DFT results

## t-Hf0.5Zr0.5O2 (101) slab in vacuum (P42/nmc, 5 cation layers), indexed using lattice parameters 3.6, 3.6 and 5.2 Å, alternating planes of hafnium and zirconium, uptake of 3 HCl per 45 Å² cell on each face
r2SCAN+rVV10 results
remark: not checked against measurements; it may have no barrier to the lower form; sensitive to the arrangement of H; only metastable
vacuum-level difference ΔE_vac between the two sides (absolute value): 0.23 eV

## a free-standing (001) film of 10 cation layers cut from rutile (P42/mnm) GeO2, 2×2 cell, with 8 H2O taken up on each face per 78 Å² cell
LDA on r2SCAN+rVV10 geometries results
remark: not checked against measurements; sensitive to the arrangement of H
vacuum-level difference ΔE_vac between the two sides (absolute value): 0.00 eV

## a free-standing (210) film of 4 cation layers cut from brookite (Pbca) TiO2, indexed on a 9.2 × 5.4 × 5.1 Å cell, with 7 H2O taken up on each face per 73 Å² cell
LDA on r2SCAN+rVV10 geometries results
remark: not checked against measurements; some molecules are loosely bound and turn easily; sensitive to the arrangement of H
vacuum-level difference ΔE_vac between the two sides (absolute value): 0.02 eV

## slab model of the antipolar orthorhombic Pbca ZrO2 (201) surface (free-standing, 8 cation layers), indexed with a = 10.1 Å, b = 5.3 Å, c = 5.1 Å, coverage of 6 H2O per 75 Å² on each surface
PBEsol on r2SCAN+rVV10 geometries results
remark: not checked against measurements; some molecules are loosely bound and turn easily; sensitive to the arrangement of H
vacuum-level difference ΔE_vac between the two sides (absolute value): 0.00 eV

## t-HfO2 (112) slab in vacuum (P42/nmc, 8 cation layers), indexed with a = 3.6 Å, b = 3.6 Å, c = 5.2 Å, O adatoms in a peroxo configuration, 1 per 36 Å² cell on each face
PBEsol on r2SCAN+rVV10 geometries results
remark: not checked against measurements
vacuum-level difference ΔE_vac between the two sides (absolute value): 0.00 eV

## (100) slab in vacuum with 8 cation layers cleaved from bulk rock-salt ZnO (space group Fm-3m), 2×2 in-plane cell, uptake of 2 HF per face per 36 Å²
r2SCAN+rVV10 results
remark: not checked against measurements; sensitive to the arrangement of H
vacuum-level difference ΔE_vac between the two sides (absolute value): 0.01 eV
IE shift vs. bare film (from bulk Ev, avg. of both faces): -1.01 eV

## a free-standing (-201) film of 6 cation layers cut from θ (C2/m) Al2O3, indexed on a 11.8 × 2.9 × 5.6 Å cell, 2×1 cell, with 4 H2O taken up on each face per 41 Å² cell
r2SCAN on r2SCAN+rVV10 geometries results
remark: not checked against measurements; some molecules are loosely bound and turn easily; sensitive to the arrangement of H
vacuum-level difference ΔE_vac between the two sides (absolute value): 0.00 eV